DFT results

trirutile-type MgBi2O6, In on the Mg site, dopant: In, 25% | HSE | theoretical maximum gap around the Fermi energy: 0.511 eV | theoretical energy separation between the highest filled and lowest empty states: 0.000 eV [expt.: undoped MgBi2O6 (P42/mnm): optical gap = 1.8 eV (diffuse reflectance)]
CsC2N5 in C2/c, (001) surface, 15.0 Å film | r2SCAN+SOC | ionization energy: 6.83 eV
Ti6Ta2Mo(0001) slab in P-3, 8.4 Å thick layer | GGA-PBEsol (remark: doubtful: the cells may differ in a second way, such as a distortion that only some of them made, so their differences needn't come from the stated change) | mean nearest-neighbour distance: 2.613 angstrom | closest atom–atom distance: 2.581 angstrom
MoPd2Au2 in P-3m1 | EAM (force field) | Hill shear modulus: 31.53 GPa | polycrystalline Young's modulus (Hill): 88.50 GPa | elastic modulus C11: 197.7 GPa | elastic modulus C12: 134.7 GPa | elastic modulus C13: 117.9 GPa | elastic modulus C33: 237.8 GPa
BaAg2(11-20) slab in P6/mmm, 9.6 Å thick layer | optB88-vdW | electron work function: 3.19 eV
NaScP2S6 in Fdd2, Hf on the Sc site, sublattice concentration 1/4 | RS-DDH | theoretical maximum gap around the Fermi energy: 2.694 eV | theoretical energy separation between the highest filled and lowest empty states: 1.550 eV | total magnetic moment per cell: 1 μ_B | largest on-site spin moment: 0.401 μ_B
lithium metazirconate(100) slab in Cmmm, 4.2 Å thick layer | r²SCAN | electron affinity χ: 1.07 eV
YMnPdSi2(100) slab in I-4m2, 4.0 Å thick layer | HSE | electron work function: 4.21 eV